| compound | case | theory | remark | result |
|---|---|---|---|---|
| reaction Ru(cyclo[C(CH(CH3)2)CHCHC(CH2)CHCH])(tmm)* → Ru(tmm)* + cyclo[C(CH(CH3)2)CHCHC(CH2)CHCH]* on Ru(0001) | tmm: trimethylenemethane | harmonic transition-state theory on r2SCAN+rVV10//rev-vdW-DF2 | the same calculation in rev-vdW-DF2 missed its lab check on barriers; an adsorbate's ring lies on the surface, and has nearly left its metal; close to its periodic image, so may depend on the cell's size; the barrier may be too low, as DFT didn't follow the whole path | log10 of the forward rate constant in s⁻¹ at 200 °C 3.8; log10 of the forward rate constant in s⁻¹ at 300 °C 5.3; log10 of the forward rate constant in s⁻¹ at 400 °C 6.3 |
| reaction Mo(CH2CHCH2)Cp(CO)2* → Mo(cyclo[CCHCHCHCH])(CH2CHCH2)(CO)2* + H* on Mo(321) precovered with 1.8 CH2CHCH2 per nm² | surface cell area 1.67 nm² | harmonic transition-state theory on optB88-vdW//rev-vdW-DF2 | the same calculation in rev-vdW-DF2 missed its lab check on clean surfaces' barriers; the layer rearranges into a higher form than its reference, and a lower one may exist; an adsorbate's ring lies on the surface, and has nearly left its metal; the search may have missed a lower arrangement of the layer; may be too fast, as any rise to the separated fragments isn't counted | log10 of the forward rate constant in s⁻¹ at 200 °C 3.6; log10 of the forward rate constant in s⁻¹ at 300 °C 5.3; log10 of the forward rate constant in s⁻¹ at 400 °C 6.4 |
| reaction Al(C2H5)* → Al* + C2H5* on Al/Cu-terminated θ-CuAl2(101) | - | harmonic transition-state theory on r2SCAN+rVV10//rev-vdW-DF2 | the same calculation in rev-vdW-DF2 missed its lab check on barriers | log10 of the forward rate constant in s⁻¹ at 200 °C 4.0; log10 of the forward rate constant in s⁻¹ at 300 °C 5.4; log10 of the forward rate constant in s⁻¹ at 400 °C 6.4; log10 of the reverse rate constant in s⁻¹ at 300 °C, per site at unit coverages 5.5 |
| reaction Al(C2H5)2(hfac)* → Al(C2H5)2* + hfac* on Al/Cu-terminated η2-CuAl(001) (axes b < c < a) | hfac: hexafluoroacetylacetonate | harmonic transition-state theory on RPBE//rev-vdW-DF2 | a lower path, on which other bonds change too, may exist; only an estimate, as no saddle converged | log10 of the forward rate constant in s⁻¹ at 200 °C -3.7; log10 of the forward rate constant in s⁻¹ at 300 °C -0.6; log10 of the forward rate constant in s⁻¹ at 400 °C 1.6; log10 of the reverse rate constant in s⁻¹ at 300 °C, per site at unit coverages 2.0; log10 of the reaction probability per gas-surface collision at 300 °C -15.1 |
| the reaction Rh(C2H4)2(Cp)* + H* → Rh(C2H4)2* + CpH* on Rh(211) precovered with 11.2 H per nm² | 1.78 nm² cell | harmonic transition-state theory on optB88-vdW//rev-vdW-DF2 | the same calculation in rev-vdW-DF2 missed its lab check on clean surfaces' barriers; an adsorbate's ring lies on the surface, and has nearly left its metal; an adsorbed state may be short-lived; only an estimate, as no saddle converged; may be too fast, as any rise to the separated fragments isn't counted | log10 of the site-normalized forward rate constant in s⁻¹ at unit coverages, 200 °C 7.2; log10 of the site-normalized forward rate constant in s⁻¹ at unit coverages, 300 °C 8.3; log10 of the site-normalized forward rate constant in s⁻¹ at unit coverages, 400 °C 9.1 |
| the reaction Si3H8* + F* → SiH3SiH2SiH2* + HF* on Si-terminated ZrSi2(021) (axes c < a < b) | - | harmonic transition-state theory on rev-vdW-DF2 | this method missed its lab check on barriers; an adsorbed state has a lower form, perhaps behind a barrier; a pose with a barely broken bond is lower; the path may rise further; a lower path, on which other bonds change too, may exist; only an estimate, as no saddle converged | log10 of the site-normalized forward rate constant in s⁻¹ at unit coverages, 200 °C 3.2; log10 of the site-normalized forward rate constant in s⁻¹ at unit coverages, 300 °C 4.9; log10 of the site-normalized forward rate constant in s⁻¹ at unit coverages, 400 °C 6.2 |
| Mo(NH3)P_ads → MoP_ads + NH3_ads on Mo2N(001) (β phase, Mo/N surface termination) | - | harmonic transition-state theory on rev-vdW-DF2 | this method missed its lab check on barriers | log10 of the forward rate constant in s⁻¹ at 200 °C 3.7; log10 of the forward rate constant in s⁻¹ at 300 °C 5.2; log10 of the forward rate constant in s⁻¹ at 400 °C 6.3 |
| bond scission in SiH3Cl* yielding SiH2Cl* + H* on Si-terminated NbSi2(10-12) after adsorption of an additional 13.7 Si atoms nm⁻² | surface cell area 1.53 nm² | harmonic transition-state theory on RPBE//rev-vdW-DF2 | the layer has a lower arrangement that the search missed; the reactant is unbound in this method, so this means little | log10 of the forward rate constant in s⁻¹ at 200 °C 5.4; log10 of the forward rate constant in s⁻¹ at 300 °C 6.4; log10 of the forward rate constant in s⁻¹ at 400 °C 7.1 |
| surface step HBr_ads → Br_ads + H_ads on tetragonal MoSi2(112) (Si-terminated) with 6.5 Br per nm² preadsorbed | surface cell area 1.24 nm² | harmonic transition-state theory on optB88-vdW//rev-vdW-DF2 | the same calculation in rev-vdW-DF2 missed its lab check on clean surfaces' barriers; the surface itself rearranges; the layer has a lower arrangement that the search missed | log10 of the forward rate constant in s⁻¹ at 200 °C 7.9; log10 of the forward rate constant in s⁻¹ at 300 °C 8.6; log10 of the forward rate constant in s⁻¹ at 400 °C 9.1 |
| reaction N(CH3)2* → CH3N* + CH3* on Al-terminated D0₂₃-ZrAl3(110) | - | harmonic transition-state theory on r2SCAN+rVV10//rev-vdW-DF2 | the same calculation in rev-vdW-DF2 missed its lab check on barriers | log10 of the forward rate constant in s⁻¹ at 200 °C -9.1; log10 of the forward rate constant in s⁻¹ at 300 °C -5.0; log10 of the forward rate constant in s⁻¹ at 400 °C -2.1; log10 of the reverse rate constant in s⁻¹ at 300 °C, per site at unit coverages -7.9 |
| SiBr3N(CH3)2* dissociation to SiBr2N(CH3)2* and Br* on C54-phase TiSi2(131) with mixed Si/Ti termination (indexed with a < b < c) | - | harmonic transition-state theory on optB88-vdW//rev-vdW-DF2 | the same calculation in rev-vdW-DF2 missed its lab check on barriers; no saddle was found on the path | log10 of the forward rate constant in s⁻¹ at 200 °C 11.6; log10 of the forward rate constant in s⁻¹ at 300 °C 11.8; log10 of the forward rate constant in s⁻¹ at 400 °C 12.0; log10 of the reaction probability per gas-surface collision at 300 °C 0.0 |
| O-transfer step from adsorbed CH2C(O)CHC(O)O to the Pt(111) surface, CH2C(O)CHC(O)O* → CH2C(O)CHCO* + O* | - | harmonic transition-state theory on optB88-vdW//rev-vdW-DF2 | the same calculation in rev-vdW-DF2 missed its lab check on barriers | log10 of the forward rate constant in s⁻¹ at 200 °C -0.2; log10 of the forward rate constant in s⁻¹ at 300 °C 2.1; log10 of the forward rate constant in s⁻¹ at 400 °C 3.7; log10 of the reverse rate constant in s⁻¹ at 300 °C, per site at unit coverages 3.6 |